Task: estimate the r²SCAN result for an O atom (bonded to 1 In, 2 Ga and 1 Zn; 2.79 Å from the defect) at interstitial H (charge +1; as a hydroxyl; nearest metals Ga at 2.5 Å, Zn at 2.7 Å, Zn at 2.7 Å, In at 2.8 Å and Zn at 2.8 Å) in amorphous InGaZnO₄ generated with a cooling rate of 3 K/ps (remark: such values missed their lab check; a learned potential made the glass).
Answer: ¹⁷O quadrupolar coupling constant C_Q -1.75 MHz and electric field gradient asymmetry parameter 0.65